When the reaction Ta-O + H2 → Ta-H + H-O of one molecule with one Ta-O bond in Ta2O5 (amorphous) (single typical site: bond length 2.05 Å, Ta under attack with 6 O neighbors, departing O with 3 Ta neighbors and angles to the bond of 108° and 124°) is calculated with PBE0-D3(BJ) on r²SCAN+rVV10 geometries (remark: a learned potential made the glass), the calculated HOMO–LUMO gap at Γ of the initial molecule-free cell is 5.52 eV and the calculated zone-centre energy gap of the cell before the neighbouring molecule reacts is 5.51 eV.